compound	case	theory	remark	mean cation Bader charge in cation layer 7 (counted from the face with the higher vacuum level) [e]	mean cation Bader charge in cation layer 8 (counted from the face with the higher vacuum level) [e]
a free-standing (-101) film of 8 cation layers cut from monoclinic (P21/c) HfO2	with 1 NH3 taken up on each face per 35 Å² cell	r2SCAN+rVV10	not checked against measurements; sensitive to the arrangement of H	2.65	2.59
substrate-free Hf0.5Zr0.5O2 film 8 cation layers thick, cut parallel to the (100) plane of the tetragonal P42/nmc crystal	indexing cell 3.6 × 3.6 × 5.2 Å, alternate-plane Hf/Zr order, substitution per face: 3 × (2 F for one O) per 37 Å²	r2SCAN+rVV10	not checked against measurements; it may have no barrier to the lower form; only metastable	2.71	2.72